First-principles data

| Compound | Space group | Method | Mean bond length between the Au site and its 4 nearest neighbours [Å] |
|---|---|---|---|
| KTlAu4Nb2S8 | Pm | DFT (PBEsol) | 2.485 |
| CdAuI3 | C2/m | rVV10 | 2.810 |
| Al2Au2SeS3 | C2 | hybrid DFT (HSE06) | 2.629 |